Computed values

| crystal | system | method | remark | ΔRA relative to the clean boundary [fΩ m²] | RA product [fΩ m²] | average probability of electron reflection [%] | ballistic Landauer conductance per unit area [×10¹⁵ S/m²] |
|---|---|---|---|---|---|---|---|
| Si at the Σ5 (001) twist grain boundary in fcc Ir | substituting for Ir, 1.35 solute atoms per nm² | PBEsol + Landauer transport | the same calculation in r2SCAN missed its lab check on pure metals' clean boundaries; may not be converged | 0.029 | 0.630 | 56.3 | 0.8929 |